Computed values

## amorphous InGaZnO4, O atom (neighbours Ga at 1.84 Å (which has 5 O), Ga at 1.85 Å (4 O), Zn at 1.91 Å (4 O)), defect-free, quenched sample 7, 1 eV broadening, energy scale calibrated to ZnO's measured peak
LAK with a full core hole on r2SCAN geometries results
remark: such values missed their lab check; a learned potential made the glass
O K-edge onset energy (σ = 0.25 Mb): 533.11 eV
centroid energy of the O K-edge absorption spectrum between 528 and 548 eV: 538.72 eV
O K-edge XAS peak position (1st of 2 peaks): 535.8 eV
O K-edge absorption peak energy (2nd of 2 peaks): 538.2 eV